Simulation summary

[r2SCAN+rVV10] Mg-substituted polar orthorhombic HfO2 with Mg on 6.25% of cation sites and 3.12% of the O sites vacant to compensate it, (111) film at +2% biaxial strain, one quasi-random Hf30Mg2O62 cell, uniform polarization reversal with oxygen crossing the cation planes, through Pbcm: cell volume per cation at the saddle point = 33.40 Å3, calculated E_gap (at the transition state) = 3.70 eV